Calculated properties

With LAK on r²SCAN geometries, we obtain for an O atom (bonded to 2 In and 1 Zn; to 3 In and 1 Zn without the defect; 2.69 Å from the defect) at an O vacancy holding two H (charge +2; as one H on metal and a hydroxyl; the missing O was bonded to 4 In; nearest metals In at 2.1 Å, In at 2.3 Å, In at 2.3 Å, In at 2.6 Å and Ga at 3.5 Å) in a-InGaZnO (In:Ga:Zn = 3:1:2) (remark: such values missed their lab check; a learned potential made the glass) a quadrupole coupling C_Q of ¹⁷O of 1.28 MHz.
Calculations on a Ga atom (bonded to 5 O; 2.83 Å from the defect) at interstitial H (charge +1; as a hydroxyl; nearest metals Zn at 2.4 Å, Ga at 2.5 Å, Ga at 2.8 Å, Ga at 2.8 Å and Ga at 2.9 Å) in a-GaZnO (Ga:Zn = 2:1) with DFT-r2SCAN (remark: such values missed their lab check; a learned potential made the glass; includes a lasting rearrangement of the glass; the sign means little, as η is near 1) yield a quadrupole coupling C_Q of ⁷¹Ga of 16.4 MHz and a field-gradient asymmetry η of 0.95.
Calculations on the Si-Al pair (Si<sub>Hf</sub>–Al<sub>Si</sub>) in hafnium orthosilicate [I4<sub>1</sub>/amd, no. 141] (in its lowest form at each charge) with DD-r²SCAN (remark: not checked against measurements) yield a relaxation volume (charge -2, Fermi level at the valence band top) of 8.5 Å³ and a relaxation volume (charge -2, Fermi level at the conduction band bottom) of 0.7 Å³.
Calculations on the SiCl<sub>4</sub>/CoSi(100) adsorption system (Co/Si-terminated, precovered with 13.7 Si atoms nm⁻²) (1.17 nm² cell) with RPBE//rev-vdW-DF2 (remark: the same calculation in rev-vdW-DF2 missed its lab check on clean surfaces) yield an adsorption energy (negative if bound) of 0.24 eV.
With DFT-r2SCAN, we obtain for an ordered alloy with Y substituting for 1 of 4 Al atoms in aluminum nitride [P6<sub>3</sub>mc, no. 186] (wurtzite structure, neutral Al3YN4 cell of symmetry P3m1, Y fills whole (0001) planes, in shear on (10-10) along [-12-10], other stresses relaxed) (remark: the cell distorts with no load, and only one orientation of that was followed; a plane has slipped, so the cell is no longer wurtzite) a strain energy (at 1.4% shear strain) of 0.8 meV/atom, a strain energy (at 3.5% shear strain) of 5.0 meV/atom, a strain energy (at 7% shear strain) of 19.7 meV/atom, a strain energy (at 10.5% shear strain) of 42.9 meV/atom, a strain energy (at 14% shear strain) of 73.1 meV/atom and a strain energy (at 17.5% shear strain) of 108.3 meV/atom.
Calculations on Na on Ge's site in Ge4SeS3 [P-1] (an ordered alloy, on the 2i site with 3 S neighbours at a mean 2.44 Å, in the growth that favours it most, with chemical potentials relative to the elements of -2.17 eV for Na and 0 eV for Ge) with r²SCAN+rVV10 with HSE06 band edges (remark: not checked against measurements) yield a formation energy with Fermi level at valence band top (charge -1) of 1.03 eV and a formation energy with Fermi level in mid gap of 0.22 eV.
Calculations on the band of the symmetric C-H stretch of CH3 bonded to Si (3 modes per cell) at the reacting site before the step O-SiMe3* + GaMe3 → O-GaMe2* + SiMe4 (earlier: SiMe3(NMe2) binds at O-H and loses NMe2 as HNMe2) on SiO<sub>2</sub>(101) (α-cristobalite, 4.9 single silanols/nm²) (1.6 nm² cell) with rev-vdW-DF2 (remark: such values missed their lab check in r2SCAN+rVV10) yield a harmonic wavenumber (intensity-weighted mean) of 2931 cm-1.
Calculations on one H2O molecule in La<sub>2</sub>Si<sub>2</sub>O<sub>7</sub> (amorphous) with rev-vdW-DF2 on r²SCAN+rVV10 geometries (remark: not checked against measurements; a learned potential made the glass; for the intact gas, which may also react with the glass; in some cells what the saddle joins is unconfirmed, or the barrier is only a lower bound for its path, or a lower path may be missing, or counted from a lower form of the glass, or a lower site may be missing, or the energy may include a settling of the glass) yield a barrier to diffusion (highest point of the easiest path through the glass, relative to the lowest site, median over 5 cells) of 1.86 eV.
Calculations on Ga on Hf's site next to a vacancy of O in HfZrO4 [Pc] (on the O site with 2 Hf + 1 Zr neighbours at a mean 2.11 Å, net spin 0 μB at charge +1 and 1 μB at charge 0, in a metastable form at charge +1) with HISS (remark: one charge is never the lowest (negative U)) yield a mass-weighted displacement ΔQ between the charge states (+1/0) of 3.98 amu^½ Å and a largest displacement of an atom between the charge states (+1/0) of 0.32 Å.
With RPBE, we obtain for Sb_6 on F-terminated TiN(111), F filling every site of the next N layer (lowest form found, unreacted with the surface) (remark: the same calculation in r2SCAN+rVV10 missed its lab check; an idealized termination) a binding energy per atom against free atoms (positive if bound) of 2.06 eV, an energy to split into adsorbed clusters of 4 and 2 atoms of 0.94 eV and an energy to split into adsorbed clusters of 3 and 3 atoms of 2.44 eV.
With optB88-vdW//rev-vdW-DF2, we obtain for SiH adsorbed on Ir(100) (remark: the same calculation in rev-vdW-DF2 missed its lab check) a formation energy (against SiH4(g) and H2(g)) of -2.81 eV.
With HSE06 on r²SCAN geometries, we obtain for a Zn atom (bonded to 5 O; 3.34 Å from the defect) at an O vacancy holding two H (charge 0; as two H on metals; the missing O was bonded to 2 Ga and 1 Zn; nearest metals Ga at 1.7 Å, Zn at 2.6 Å, Ga at 2.6 Å, Ga at 3.1 Å and Ga at 3.1 Å) in amorphous In-Ga-Zn oxide (In:Ga:Zn = 1:2:1) (remark: such values missed their lab check; a learned potential made the glass; includes a lasting rearrangement of the glass) a quadrupole coupling C_Q of ⁶⁷Zn of 23.5 MHz.